Computed values

When ZrCo3 (Pm-3m) is calculated with r²SCAN, the net magnetization is 0.67 μ_B/atom.
When IrCu2Al3 (P-3m1) is calculated with MVS, the electronic DOS in a window of about ±0.2 eV centered on the Fermi energy is 0.247 states/eV per atom.
We ran vdW-DF3-opt1 on RuBi2 (C2/m) and found that its electronic DOS in a window of about ±0.2 eV centered on the Fermi energy is 0.652 states/eV per atom.
When orthorhombic CoNiSe₃ (Cmc2₁) is calculated with PBEsol+DMFT, the theoretical energy band gap is 0.00 eV.